Simulation summary

[r²SCAN] AlTi5 in No. 65, under biaxial strain of +0.8% in the (001) plane: length of lattice vector a = 4.101 Å, cell parameter along the b axis = 12.36 Å, lattice parameter c = 4.014 Å, mass density = 4.346 g/cm^3, average nearest-neighbour interatomic distance = 2.867 Å, shortest center-to-vertex distance in the Ti coordination polyhedron = 2.867 Å
[r²SCAN] CsCdCO3H in No. 187 (remark: doubtful): harmonic mean of the directional hole effective masses = 3.751 m_e
[LDA] C12H4P2Se2 in No. 2 (remark: doubtful): effective mass of electrons = 1.66 m_e
[MACE-MPA-0 (machine-learned potential)] Ti3Fe2Pd in P4/mmm, +3% biaxial strain in the (001) plane, other dimensions held: total energy per atom referenced to zero strain = 23.09 meV per atom, mean in-plane stress (negative in compression) = 8.261 GPa